Crystal & Symmetry & System & Functional & Remark & Computed bandgap [eV] \\
\hline
Mo2InGaO8 & Imm2 & - & HSE06 & doubtful & 0.77 \\
half-Heusler YNiSb & - & - & PBEsol+DMFT & - & 0.25 \\
BeIn2SnAs2P2 & C2 & at 2 GPa & v2-sregTM & - & 0.94 \\
ordered Mg$_{0.5}$Hg$_{0.5}$Se & I-42d, no. 122 & -1% uniaxial strain along [001] & TM & - & 1.02 \\
Zn5S2Se2Te & R3m & +1.5% biaxial strain in the (10-10) plane & SG4 & doubtful: the gap is so narrow that the bands may be crossed or inverted & 0.08 \\
SrIrCuZn & R3m, no. 160 & -1.5% uniaxial strain along [1-100], other dimensions held & HSE06 & - & 0.00 \\
ordered ZnS$_{0.6}$Te$_{0.4}$ & C2, no. 5 & -1.5% uniaxial strain along [010] & HLE16 & - & 2.55 \\
ordered Cd$_{0.2}$Zn$_{0.8}$S$_{0.2}$Se$_{0.8}$ & R3m, no. 160 & - & GW (G0W0@PBE) & - & 1.78 \\